Calculated properties

| Crystal | Space group | Method | Imaginary dielectric function ε_2 (interband only) at 0.5 eV | Imaginary dielectric function ε_2 (interband only) at 0.75 eV | Imaginary dielectric function ε_2 (interband only) at 1 eV | Imaginary dielectric function ε_2 (interband only) at 1.25 eV | Imaginary dielectric function ε_2 (interband only) at 1.5 eV | Imaginary dielectric function ε_2 (interband only) at 2 eV |
|---|---|---|---|---|---|---|---|---|
| YbZnIn | P63/mmc, hexagonal | r2SCAN meta-GGA | 96 | 43 | 18 | 20 | 22 | 15 |